{"compound": "Ba4Hf3ZrS12", "space_group": "P-1", "method": "rev-vdW-DF2", "remark": "doubtful: it includes the strain energy of another functional's geometry", "formation energy referenced to the Pnma phases of BaZrS3 and BaHfS3 [meV per atom]": -0.104}